crystal & symmetry & system & method & workfunction [eV] \\
\hline
Pd$_{2}$LaNa & Fm$\bar{3}$m, #225 & (111)-oriented surface & DFT-r2SCAN & 2.9 \\
EuGeF & R$\bar{3}$m, #166 & (0001)-oriented surface & DFT-r2SCAN & 2.1 \\